Computed values

Rh$_3$In$_2$S$_2$ shandite
functional: rev-vdW-DF2
atomic volume: 18 Å^3/atom